Calculated properties

* Zr$_2$Cu$_2$Al [No. 65]: r²SCAN Bader volume averaged over Zr sites 15.8 Å³, Bader volume averaged over Cu sites 17.4 Å³, Bader volume averaged over Al sites 18.0 Å³
* C$_{13}$H$_{15}$Cl$_2$NO [No. 4]: r2SCAN+rVV10 Bader volume averaged over C sites 9.5 Å³, Bader volume averaged over H sites 6.2 Å³, Bader volume averaged over O sites 17.9 Å³, Bader volume averaged over N sites 13.4 Å³, Bader volume averaged over Cl sites 28.7 Å³
* Y2Rh4Ge3 [Cmce]: r²SCAN Bader volume averaged over Y sites 14.5 Å³, Bader volume averaged over Rh sites 19.2 Å³, Bader volume averaged over Ge sites 15.5 Å³
* Sr$_2$GeO$_4$ [No. 11]: r²SCAN Bader volume averaged over Sr sites 17.1 Å³, Bader volume averaged over Ge sites 7.8 Å³, Bader volume averaged over O sites 17.0 Å³
* CaCr$_2$S$_4$ [No. 74]: r²SCAN Bader volume averaged over Ca sites 12.5 Å³, Bader volume averaged over Cr sites 10.0 Å³, Bader volume averaged over S sites 26.0 Å³
* ScHf$_2$ZnN [No. 123]: r²SCAN Bader volume averaged over Sc sites 11.2 Å³, Bader volume averaged over Hf sites 17.2 Å³, Bader volume averaged over Zn sites 25.1 Å³, Bader volume averaged over N sites 12.4 Å³
* Ba3Al3P5 [R-3c]: r2SCAN+rVV10 Bader volume averaged over Ba sites 28.5 Å³, Bader volume averaged over Al sites 6.4 Å³, Bader volume averaged over P sites 38.2 Å³
* Ba$_8$As$_3$PCl$_4$ [No. 166]: r2SCAN+rVV10 Bader volume averaged over Ba sites 30.1 Å³, Bader volume averaged over As sites 46.2 Å³, Bader volume averaged over P sites 43.9 Å³, Bader volume averaged over Cl sites 36.7 Å³
* CaIr$_2$Al$_9$ [No. 141]: r²SCAN Bader volume averaged over Ca sites 14.3 Å³, Bader volume averaged over Ir sites 40.5 Å³, Bader volume averaged over Al sites 11.5 Å³
* La$_3$RuSb [No. 62]: r2SCAN+rVV10 Bader volume averaged over La sites 25.5 Å³, Bader volume averaged over Ru sites 31.2 Å³, Bader volume averaged over Sb sites 42.0 Å³
* Y$_3$SbTe$_2$ [No. 164]: r2SCAN+rVV10 Bader volume averaged over Y sites 17.1 Å³, Bader volume averaged over Sb sites 41.4 Å³, Bader volume averaged over Te sites 41.1 Å³
* C$_{11}$H$_{19}$NO$_5$ [No. 4]: r2SCAN+rVV10 Bader volume averaged over C sites 7.4 Å³, Bader volume averaged over H sites 6.4 Å³, Bader volume averaged over O sites 15.6 Å³, Bader volume averaged over N sites 10.3 Å³
* Ra2LuIrO6 [Fm-3m]: r²SCAN Bader volume averaged over Ra sites 24.3 Å³, Bader volume averaged over Lu sites 11.4 Å³, Bader volume averaged over Ir sites 11.2 Å³, Bader volume averaged over O sites 12.6 Å³
* ScPd$_{15}$Zn$_4$ [No. 123]: r²SCAN Bader volume averaged over Sc sites 9.7 Å³, Bader volume averaged over Pd sites 16.0 Å³, Bader volume averaged over Zn sites 11.2 Å³
* BaPd$_4$Sn$_2$ [No. 140]: r²SCAN Bader volume averaged over Ba sites 25.8 Å³, Bader volume averaged over Pd sites 19.5 Å³, Bader volume averaged over Sn sites 21.4 Å³
* Sr2LaN2 [R-3m]: r2SCAN+rVV10 Bader volume averaged over Sr sites 32.4 Å³, Bader volume averaged over La sites 20.1 Å³, Bader volume averaged over N sites 19.5 Å³